KAuS<sub>2</sub> (potassium gold sulfide) (C2/m, no. 12) / an independent-particle absorption spectrum (r2SCAN+rVV10, shifted to HSE06's gap) / optical anisotropy Δn (589 nm): 1.444 / refractive index n (λ = 589 nm): 2.69 / calculated absorption onset offset E<sub>onset</sub> − E<sub>g</sub>: 1.11 eV
CaRe<sub>2</sub>Si<sub>2</sub> (calcium rhenium silicide) (I4/mmm, no. 139) / r2SCAN+rVV10 / calculated bandgap energy: 0.00 eV
NaGeBO<sub>4</sub> (R3c, no. 161) / r2SCAN+rVV10 / ρ<sub>calc</sub>: 2.93 g cm⁻³ / E<sub>compound</sub> − E<sub>competing</sub> phases: 111 meV/atom / atomisation energy per atom: 5.39 eV atom⁻¹
Mg<sub>2</sub>Rh<sub>2</sub>Ge (magnesium rhodium germanide) (P4/mbm, no. 127) / a learned potential, at 300 K with vibrations, on a structure that the potential relaxed and DFT didn't / finite-temperature volume V at 300 K (MLIP, vibrations included): 16.39 Å3/atom
lutetium oxyhydroxide (LuO(OH)) (P2<sub>1</sub>/m, no. 11) / r2SCAN+rVV10 / cell volume per atom: 10.2 Å3/atom
beryllium diphosphide (BeP<sub>2</sub>) (I4<sub>1</sub>/amd, no. 141) / DFT-HSE06 / electronic part of the relative permittivity (ε<sub>el</sub>): 9.71 / min. optical phonon freq. (Γ point): 181 cm-1 / highest phonon frequency at Γ with the non-analytical term correction: 706 cm-1
ThP<sub>2</sub> (thorium phosphide) (I4mm, no. 107) / DFT-r2SCAN / cell volume per atom: 22.5 Å3/atom
In(NO2)Cl2 (Cmcm) / rev-vdW-DF2 / net magnetization: 0.00 μ_B/atom
YTh<sub>3</sub>C<sub>2</sub> (yttrium thorium carbide) (R3m, no. 160) / DFT-PBEsol / cell volume per atom: 23.1 Å3/atom
RbInW<sub>2</sub>O<sub>8</sub> (rubidium indium tungsten oxide) (P-3m1, no. 164) / DFT-HSE06 / calculated direct band gap: 6.36 eV
SrGaSi (strontium gallium silicide) (Pmmm, no. 47) / DFT-r2SCAN / net magnetization: 0.00 μ_B/atom
LaIrSi<sub>2</sub> (lanthanum iridium silicide) (Cmcm, no. 63) / DFT-r2SCAN / ρ<sub>calc</sub>: 8.26 g cm⁻³ / E<sub>compound</sub> − E<sub>competing</sub> phases: -12 meV/atom / density of states at the Fermi level: 0.46 per eV per atom
NaSnP (sodium tin phosphide) (P6<sub>3</sub>mc, no. 186) / r2SCAN, of the electrons alone, at long wavelengths / n<sub>max</sub> − n<sub>min</sub>: 0.606 / optical refractive index: 2.999
Ca<sub>2</sub>Pb<sub>5</sub>Sb (calcium lead antimonide) (P4/mmm, no. 123) / DFT-r2SCAN / net magnetization: 0.00 μ_B/atom
SbCl<sub>4</sub>F (I-4, no. 82) / r2SCAN+rVV10 / net magnetization: 0.00 μ_B/atom
inverse perovskite Sr<sub>3</sub>SbN / r2SCAN+rVV10 / min. optical phonon freq. (Γ point): 80 cm-1 / highest phonon frequency at Γ with the non-analytical term correction: 361 cm-1 / average frequency of the IR-active modes: 107 cm-1
Cu2O2S (I-4) / DD-r2SCANH with spin-orbit coupling / calculated bandgap energy: 2.76 eV
SrPd<sub>3</sub>B<sub>2</sub> (strontium palladium boride) (P6/mmm, no. 191), wavelength: 532, thickness: 10 / PBEsol, for the best-conducting or the mean polarisation / lowest plasmon energy ħω_p (highest-conductivity or averaged polarization): 12.02 eV
ReAlSi (rhenium aluminum silicide) (C2, no. 5) / DFT-HSE06 / calculated direct band gap: 1.23 eV
Ag5Au3S4 (R-3m) / DFT-r2SCAN / static dielectric constant ε<sub>0</sub>: 13.7
Pt<sub>9</sub>Si (platinum silicide) (Cmmm, no. 65) / DFT-r2SCAN / net magnetization: 0.00 μ_B/atom
D022 tantalum trialuminide (I4/mmm, no. 139) / phonons alone in r2SCAN, at 300 K / electron MFP at 300 K from r²SCAN: 34.9 nm
Pr<sub>4</sub>Sc<sub>3</sub>Rh<sub>5</sub>O<sub>18</sub> (praseodymium scandium rhodium oxide) (P2<sub>1</sub>/c, no. 14) / a learned potential, harmonic, on a structure that the potential relaxed and DFT didn't / lowest zone-center optical phonon frequency (MLIP, imaginary shown as negative): 38 cm-1 / ω<sub>max</sub>(Γ) (MLIP, no LO-TO splitting): 736 cm-1 / phonon ω<sub>min</sub> over cell-doubling q (ML potential, < 0 if imaginary): 18 cm-1 / most negative phonon frequency (MLIP, 0 if no imaginary modes): 0 cm-1 / highest phonon frequency from a machine-learned interatomic potential: 745 cm-1 / average vibrational frequency calculated with a machine-learned force field: 354 cm-1
Mg<sub>2</sub>SnCl<sub>6</sub> (magnesium tin chloride) (P-31m, no. 162) / DFT-HSE06 / calculated direct band gap: 4.06 eV